Calculated properties

formula  symmetry  system  method  remark  result
gaseous PHF2  -  name: difluorophosphine  ωB97X-D3(BJ)  -  harmonic wavenumber (mode 1 of 6 in ascending order) 356 cm-1; harmonic wavenumber (mode 2 of 6 in ascending order) 854 cm-1; harmonic wavenumber (mode 3 of 6 in ascending order) 861 cm-1; harmonic wavenumber (mode 4 of 6 in ascending order) 983 cm-1; harmonic wavenumber (mode 5 of 6 in ascending order) 1030 cm-1; harmonic wavenumber (mode 6 of 6 in ascending order) 2357 cm-1
Pb  Fm-3m  A step (close-packed, with a square microfacet) on the (111) surface, unreconstructed, one layer high, from the vicinal (223) surface with terraces 14.1 Å wide  r2SCAN+rVV10 on rescaled PBEsol geometries  this method missed its lab check; not converged with the slab's thickness or the k-mesh  step formation energy per period 130 meV; step formation energy per length 37.0 meV/Å
reaction Ir(acac)* + O* → Ir* + CH3C(O)2CHC(CH3)O* on Ir(211)  -  acac: acetylacetonate  harmonic transition-state theory on RPBE//rev-vdW-DF2  the barrier may be too low, as DFT didn't follow the whole path; only an estimate, as no saddle converged  log10 of the forward rate constant in s⁻¹ (200 °C, per site at unit coverages) -3.5; log10 of the forward rate constant in s⁻¹ (300 °C, per site at unit coverages) -0.5; log10 of the forward rate constant in s⁻¹ (400 °C, per site at unit coverages) 1.6; log10 of the backward rate constant in s⁻¹ (300 °C, per site at unit coverages) 11.2
gas-phase dissociative electron attachment e⁻ + WO2Me → W(O)Me⁻ + O  -  -  CCSD(T)//ωB97X-D3(BJ)  not checked against measurements; some of this molecule's thresholds have a large triples correction  thermochemical threshold energy at 0 K 6.03 eV
Zr<sub>5</sub>Sn<sub>3</sub>Se  P6<sub>3</sub>/mcm  r2SCAN structure  r2SCAN + SOC  -  mean Fermi velocity 3.80 ×10⁵ m/s
monoclinic hafnium oxide  P2<sub>1</sub>/c  (N<sub>i</sub>–F<sub>O</sub>) defect complex, charge +1, spin 1/2, on the O site with 3 Hf at a mean 2.08 Å, about C1 symmetry, nucleus: O with 3 Hf at 2.04 to 2.14 Å, 2.5 Å from the atom with the most spin  PBEsol on HSE06 geometries  this charge is never the stable one  isotropic ¹⁷O hyperfine coupling a -12.0 MHz; axial ¹⁷O hyperfine coupling b (A∥ = a + 2b) -10.9 MHz; net spin on the atom (in its Voronoi cell) 0.067 electrons
Pca2_1 ZrO<sub>2</sub>:(Gd,Si) with 6.25% Gd and 3.12% Si on the cation sublattice and 1.56% charge-compensating V_O on the O sublattice  -  stress-free, one quasi-random Zr29Gd2SiO63 cell, single domain, axis 1 the long one and 3 along the polarization as counted from fluorite  PBEsol  not checked against measurements  elastic constant C11 314 GPa; elastic constant C22 355 GPa; elastic constant C33 354 GPa; elastic constant C23 124 GPa; elastic constant C13 112 GPa; elastic constant C12 131 GPa
HfO<sub>2</sub> in the tetragonal P42/nmc structure with Ba replacing 3.12% of the cations, charge-balanced by vacancies on 1.56% of the O sites  -  clamped to the polar phase's (111) plane at +2% biaxial strain, in its own lowest orientation, one quasi-random Hf31BaO63 cell  HSE06 on r2SCAN+rVV10 geometries  the same calculation in r2SCAN+rVV10 missed its lab check; the tetragonal cell is distorted, and is tetragonal only on average  energy relative to the polar Pca21 film 43.3 meV per formula unit